First-principles data

harmonic transition-state theory on RPBE//rev-vdW-DF2 run on reaction Mo(cyclo[CCHCHCHCH])* → Mo* + cyclo[CCHCHCHCH]* on Mo/N-terminated β-Mo2N(001) (remark: DFT didn't follow the whole path) finished: log10 of the forward rate constant in s⁻¹ (200 °C) = -1.1, log10 of the forward rate constant in s⁻¹ (300 °C) = 1.5, log10 of the forward rate constant in s⁻¹ (400 °C) = 3.4, log10 of the backward rate constant in s⁻¹ (300 °C, per site at unit coverages) = 9.5
harmonic transition-state theory on rev-vdW-DF2 run on reaction SiH2Cl2* → SiH2Cl* + Cl* on Ni-terminated δ-Ni2Si(100) (axes b < a < c) precovered with 5.7 Cl per nm², 1.05 nm² cell (remark: this method missed its lab check on clean surfaces' barriers; the layer rearranges into a higher form than its reference, and a lower one may exist; the barrier may be too high, as the path starts above the reactants' lowest state) finished: log10 of the forward rate constant in s⁻¹ (200 °C) = 4.7, log10 of the forward rate constant in s⁻¹ (300 °C) = 6.1, log10 of the forward rate constant in s⁻¹ (400 °C) = 7.1
DD-RSH-CAM run on rhombohedral Bi2Se3 in R-3m, Y on Bi's site (remark: this method missed its lab check) finished: only stable charge = 0.00 e
r²SCAN+rVV10 run on a shorted capacitor of wurtzite Al0.86B0.14N (0001) between Rh(111) electrodes, 8 cation planes thick, ordered alloy with zigzag chains of the rarer cation, fcc Rh strained to fit the film, abrupt single-domain model (remark: not checked against measurements) finished: out-of-plane zero-field polarization of the structure in the film's middle (counted from the layered hexagonal structure) = 135.8 μC/cm², electric displacement field in the film's middle = 133.6 μC/cm², out-of-plane strain in the film's middle (relative to the bulk at the same in-plane lattice) = -0.2 %, mean out-of-plane polar cation-anion offset in the bulk = 0.56 Å
HSE06 ΔSCF on r²SCAN geometries run on 4H-SiC, phosphorus at the silicon position neighboring gallium at the silicon position (P_{Si}–Ga_{Si}), 4H polytype, charge 0, on the Si site with 4 C at 1.89 to 1.90 Å and the Si site with 4 C at 1.88 to 1.89 Å, atom: Ga with 4 C at 1.99 to 2.03 Å, part of the defect (remark: such values missed their lab check, which had only other elements) finished: core-level Ga 2p binding-energy shift (relative to Ga on Si's site at charge -1) = 0.48 eV
ωB97X-D3(BJ) run on transition state of the gas-phase silylation Pt(acac)2 + SiH2Cl2 → Pt(SiHCl2)(acac) + Hacac, singlet path, step 1 of 2; Hacac: acetylacetone (enol), acac: acetylacetonate finished: Pt-O distance (bond that the reaction breaks) = 1.99 Å, Pt-O Mayer bond order (bond that the reaction breaks) = 0.85, H-Si distance (bond that the reaction breaks) = 1.57 Å, H-Si Mayer bond order (bond that the reaction breaks) = 0.75, Pt-Si distance (bond that the reaction forms) = 2.52 Å, Pt-Si Mayer bond order (bond that the reaction forms) = 0.46
r²SCAN+rVV10 run on zinc- and zirconium-codoped wurtzite AlN, with 8.33% and 8.33% of cation sites occupied, respectively, (0001) film at +3% biaxial strain, one quasi-random Al40Zn4Zr4N48 cell, uniform polarization reversal through the layered hexagonal structure finished: mean travel of the anions relative to the cations = 1.011 Å, effective charge of an anion over its travel = -3.05 e
RPBE on rescaled r²SCAN geometries run on AlSc in Pm-3m, B bound to the Al vacancy, B next to 8 Sc and 6 Al, including the vacancy's formation, B taken from α-rhombohedral B, removed Al referred to the pure element (remark: not checked against measurements) finished: solution energy (without zero-point energy) = 1.69 eV
r²SCAN with HSE06 band edges + a polaron self-interaction correction run on zircon-type ZrSiO4, calcium at the zirconium position (Ca_{Zr}) (remark: a charge may not be stable) finished: zero phonon line (electron capture at charge -1) = 5.10 eV, relaxation energy (electron capture at charge -1) = 1.12 eV, mean phonon energy (electron capture at charge -1) = 79 meV, lower bound on the Huang Rhys factor (electron capture at charge -1) = 14.2, classical barrier to nonradiative capture (electron capture at charge -1) = 3.52 eV, emission width at 300 K (electron capture at charge -1) = 0.74 eV
LAK on r²SCAN geometries run on amorphous indium-gallium oxide (2:1 In:Ga), In atom (with a share of the trapped electrons; neighbours O at 2.13, 2.19 and 2.40 Å; nearest metal In at 3.12 Å; 4.07 Å from the defect) at an O vacancy holding one H (charge -1; as H on metal; the missing O was bonded to 4 In; nearest metals In at 2.0 Å, In at 2.2 Å, In at 2.4 Å, In at 2.6 Å and Ga at 3.4 Å) (remark: such values missed their lab check, which had only other elements; a learned potential made the glass; it may ionize in a larger cell; metals trap two of the electrons, and in HSE06 such forms are almost never as stable as charge +1; includes a lasting rearrangement of the glass) finished: quadrupole coupling C_Q of ¹¹⁵In = 266 MHz, field-gradient asymmetry η = 0.81
PBE0-D3(BJ) on r²SCAN+rVV10 geometries run on GeS2 with an amorphous structure, reaction Ge-S + H2S → Ge-SH + H-S of one molecule with one Ge-S bond, at one 2.22 Å bond picked as typical, with the attacked Ge bonded to 4 S, and the leaving S to 2 Ge at an angle of 106° to the bond (remark: a learned potential made the glass) finished: calculated gap of the cell at Γ (before the molecule comes) = 3.00 eV, calculated gap of the cell at Γ (with the molecule beside it, before it reacts) = 3.05 eV, calculated gap of the cell at Γ (at the transition state) = 2.91 eV, calculated gap of the cell at Γ (in the product) = 3.03 eV
HSE run on interstitial H near the interface of Al2O3 on cation-terminated In0.5Ga0.5As(001), 4.3 Å into the In0.5Ga0.5As from interface 1, the upper cation-terminated (001) face of In0.5Ga0.5As against Al2O3, bonded to 1 As at charge +1, bonded to 1 Ga at charge -1 (remark: one site in one model; one charge is only metastable; its depth differs with its charge; this method missed its lab check) finished: transition level above valence band of amorphous Al2O3 (+1/-1) = 3.11 eV, transition level below conduction band of amorphous Al2O3 (+1/-1) = 2.32 eV
r²SCAN run on β-Ga2O3 (C2/m) with As on 8.33% of the Ga sites (3.2×10²¹ cm⁻³), periodic array of neutral dopants, site beside 6 O, at the undoped r2SCAN lattice, a competing form, moved to the site beside 4 O, site symmetry m (remark: not checked against measurements) finished: energy relative to the preferred form with site symmetry m = 0.33 eV, mean nearest-neighbor distance of As = 1.957 Å, shortest nearest-neighbor distance of As = 1.775 Å, longest nearest-neighbor distance of As = 2.307 Å, displacement of As from the lattice site = 0.18 Å
r²SCAN on r²SCAN+rVV10 geometries run on NH2/NH-terminated a-Si3N4 (4.3 NH2 nm⁻², 4.3 NH nm⁻²), intact adsorbed acetic acid, coverage 0.86 per nm² (remark: one small patch, and a learned potential made the glass; the surface is metastable, as it has a lower form) finished: shift of the vacuum level by the adsorbate (relative to the adsorbate-free surface) = 0.38 eV
HSE run on ordered Mg0.125Zn0.875Se in F-43m, phosphorus at the magnesium position (P_{Mg}), an ordered alloy finished: highest stable charge = 3 e, lowest stable charge = -1 e
HISS run on interstitial H near the interface of amorphous Al2O3 on bixbyite In2O3(001), 1.2 Å into the amorphous Al2O3 from interface 1, bonded to 1 O at charge +1, bonded to 2 In at charge -1 (remark: one site in one model; one charge is only metastable; its depth differs with its charge; the same calculation in HSE06 missed its lab check) finished: transition level above valence band of bixbyite In2O3 (+1/-1) = 4.41 eV
r²SCAN-D4/SMD//B3LYP-D4 run on F⁻-mediated splitting of Zr(OH)F2-OZr(OH)3 (ZrO2 model cluster) at its Zr–O bond under aqueous conditions, 3 further explicit waters, etchant at 1 mol/L, a path on which the metal first binds the new group (remark: this method missed its lab check; the change with temperature is unreliable; the metal has fewer neighbors than in many solids, so may react far more easily than its film; the metal may hold too few waters; ωB97M-V's barriers on metals are below measured ones; forms with a further bridge, which can be much lower, were left out) finished: log10 of the Eyring rate per bond in s⁻¹ (80 °C, 1 mol/L of etchant) = 3.9
PBEsol + spin-orbit coupling + Landauer transport run on N-terminated rock-salt TaN(111) / C54 TiSi2(001) junction, listed from the bottom up, matched at 7:3 surface cells, strained by up to 0.3%, each crystal's close-packed rows turned from the last one's by 18°, with a the shortest axis and c the longest (remark: the same calculation in r2SCAN missed its lab check on sharp joins of pure metals; an idealized interface; a layer is distorted or partly rebuilt) finished: specific resistance = 2.39 fΩ m², mean electron reflection probability (incident from the upper TiSi2) = 49.0 %, Landauer conductance per area = 0.2751 ×10¹⁵ S/m²
ωB97M-V/SMD//B3LYP-D4 with 12 explicit outer waters run on the aqueous equilibrium [Ce(C3H3O4)(OH)(H2O)6]²⁺ ⇌ [Ce(C3H2O4)(OH)(H2O)4]⁺ + 2 H2O + H⁺, ligand, in any protonation state: malonate (remark: this method missed its lab check; the method's mean absolute error on like measurements is 1.6 log units) finished: pKa at 25 °C = 3.1, standard Gibbs energy of reaction at 25 °C = 17.6 kJ/mol
PBEsol ΔSCF on r²SCAN+rVV10 geometries run on bare, unpassivated (-111) surface of the monoclinic polymorph of HfO2, C atom (in C6H4N3; bonded to N and 2 C; one of 2 alike) of reacted benzotriazole (split into C6H4N3 (on Hf) and H (on O)), coverage 0.76 per nm² (remark: not checked against measurements; other products may be lower) finished: core-level C 1s binding-energy shift (relative to C bonded to N and 2 C in gaseous benzotriazole, a mean over 2 such atoms) = -1.25 eV
r²SCAN+rVV10 on rev-vdW-DF2 geometries run on bare SnO2(110) in the rutile structure, ordered monolayer of the thiol C7H8S (R-SH → RS* + H*, R = benzyl, H* on a surface anion), 4.66 molecules per nm², 2 per cell (remark: not checked against measurements; sensitive to the slab's thickness) finished: reaction energy per molecule (from the uncoated surface and the gas, negative if favourable) = -1.82 eV
LAK on r²SCAN geometries run on amorphous 2:1:3 indium-gallium-zinc oxide, O atom (bonded to 2 In and 2 Zn at 1.99 to 2.18 Å) (the higher in coupling of 2 such), defect-free, quenched sample 4 (remark: such values missed their lab check; a learned potential made the glass) finished: quadrupole coupling C_Q of ¹⁷O = 2.93 MHz
HSE run on SiO2/4H-SiC(1-100), C atom (bonded to 1 C at 1.33 Å and 3 Si at 1.97 to 1.99 Å; bonded to the added C; 0.2 Å into the 4H-SiC from the interface) at interstitial C (charge 0; 1.0 Å into the amorphous SiO2 from the interface) in a stack (remark: one small model of the interface; includes a wider rearrangement of the stack; atoms move off their sites) finished: intrinsic-atomic-orbital (IAO) charge of C (ground state) = -0.79 e
HSE06 on r²SCAN+rVV10 geometries run on (Ta + Li)-doped rutile TiO2 (16-f.u. cell, Ti sites substituted with 3 Ta and 1 Li), lowest arrangement found, stress-free, space group Cm (remark: not checked against measurements; the rutile cell can't hold a distortion that may lower it) finished: calculated band gap = 3.43 eV
RPBE//rev-vdW-DF2 run on elementary step TaI* → Ta* + I* on the Al-terminated Al3Ta(110) surface bearing 17.2 pre-adsorbed Al per nm², 1.4 nm² cell (remark: this method puts whole depositions too far uphill; the surface itself rearranges; an adsorbed state may be short-lived) finished: reaction energy (each species adsorbed separately) = 0.91 eV
r²SCAN run on NbSi2 in P6_222, unsupported Ø 0.48 nm nanowire with [0001] axial orientation, made, 8 atoms per repeat, as Nb3Si5 (remark: this method missed its lab check on elements' work functions; partly reconstructed from the ideal cut) finished: work function = 4.27 eV
HSE run on monoclinic ZrO2, manganese at the zirconium position (Mn_{Zr}), charge +2, spin 1/2, about C1 symmetry, nucleus: Zr with 7 O at 2.03 to 2.33 Å, 3.94 Å from the atom with the most spin (remark: hardly checked against measurements for such a metal; the ground state is unsure; may be spin-contaminated; the isotropic part is numerically unsure by about 3 MHz; the isotropic part lacks core polarization) finished: isotropic ⁹¹Zr hyperfine coupling a = -19.0 MHz
GGA-PBEsol run on layered hexagonal (held flat) GaN with Zn on 8.33% of the cation sites and Si on 8.33% of the cation sites, clamped to the wurtzite phase's (0001) plane at -2% biaxial strain, one quasi-random Ga40Zn4Si4N48 cell (remark: not checked against measurements) finished: energy relative to the wurtzite film = 614.4 meV per formula unit
RPBE run on Co diffusion along the (11-23)[1-100] symmetric tilt grain boundary in hcp Ru (remark: the same calculation in r2SCAN missed its lab check) finished: energy of the substitutional Co above the most stable state of Co there = 0.00 eV, energy of the pair of substitutional Co and a vacancy on Ru sites above the most stable state of Co there = 1.46 eV, energy of the Co interstitial or interstitialcy above the most stable state of Co there = 1.00 eV
r²SCAN run on HfSiO4 in I41/amd, N on O's site next to interstitial H, in its lowest form at each charge (remark: not checked against measurements) finished: relaxation volume (charge +2, Fermi level at the valence band top) = 4.4 Å³, relaxation volume (charge +2, Fermi level at the conduction band bottom) = 12.4 Å³, slope of the formation energy with tensile biaxial strain in the (001) plane (charge +2, Fermi level at the valence band top) = -45 meV/%, slope of the formation energy with tensile strain under uniaxial stress along [100] (charge +2, Fermi level at the valence band top, minimum over orientations) = -47 meV/%, slope of the formation energy with tensile strain under uniaxial stress along [100] (charge +2, Fermi level at the valence band top, maximum over orientations) = 4 meV/%
RPBE//rev-vdW-DF2 run on surface reaction SiH2Cl2* → SiH2Cl* + Cl* on silicon-terminated TaSi2(10-12) precovered with 7.9 CH3/nm², 1.53 nm² cell (remark: the layer has a lower arrangement that the search missed; the surface itself rearranges; the layer rearranges into a higher form than its reference, and a lower one may exist; the barrier may be far too high, as the top wasn't joined to the reactant; no saddle, as the path falls straight to the products; further bonds break past the saddle) finished: energy of the proposed path's top relative to the gas-phase reactant = 3.50 eV
HSE06 on r²SCAN geometries run on one additional Ag atom in normal-density a-SiO2 (bond-switching model), charge +1, mean over cells (remark: not checked against measurements; the glass is a bond-switching model) finished: barrier to migrate 10 Å from its lowest site = 0.44 eV